Computed values

tetragonal Al₄InLa₂Zn₃ (P4̄m2, tetragonal), Al_La⁰, calculated in a cell of 30 atoms
functional: PBEsol
D(E) averaged from about 0.4 eV below to about 0.4 eV above EF: 0.309 states/eV per atom

rhombohedral PtTe (R3̄m, rhombohedral), Se_Pt, substitution level 1/14
functional: rVV10
D(E) averaged from about 0.4 eV below to about 0.4 eV above EF: 0.519 states/eV per atom

tetragonal AsGeNiZr (P4/nmm, tetragonal), Al_Ni, substitution level 1/8
functional: r2SCAN+rVV10
D(E) averaged from about 0.4 eV below to about 0.4 eV above EF: 0.449 states/eV per atom

MgZr3Rh4 (R-3m), neutral Mg-on-Rh antisite (14-fold site), 32-atom cell
functional: HSE06
D(E) averaged from about 0.4 eV below to about 0.4 eV above EF: 0.556 states/eV per atom